DFT results

| Crystal | Space group | System | Functional | Remark | Result |
|---|---|---|---|---|---|
| InGaZnO4 | P2/m | Mn on Ga's site, with its cations ordered, net spin 4 μB at charge 0 and 5 μB at charge -1 | DD-r²SCAN + one-dimensional multiphonon theory with HSE06 coupling | other routes probably dominate; such values missed their lab check badly, and real capture can be far faster | σ_p(T = 300 K) for direct multiphonon capture of a hole at a defect of charge -1 1.6e-22 cm² |
| α-cristobalite SiO2(101) with 4.9 NH2 per nm² | - | etch step (*O)3Si(NH2) + HF(g) + NH3(g) → (*O)2SiF(NH2) + *OH + NH3(g) (HF breaking the Si-O back bond, with NH3 as the proton's relay), periodic slab with a lateral area of 1.63 nm² | transition-state theory on HSE06-D3(BJ)//r²SCAN+rVV10 with a CCSD(T) cluster correction | r2SCAN+rVV10 missed its lab check on barriers; the products lie above the transition state; the surface is metastable, as it has a lower form | log10 k (k in s⁻¹, reaction from the adsorbed state, 25 °C) -6.1; log10 k (k in s⁻¹, reaction from the adsorbed state, 250 °C) 1.4; log10 k (k in s⁻¹, reaction from the adsorbed state, 600 °C) 5.5 |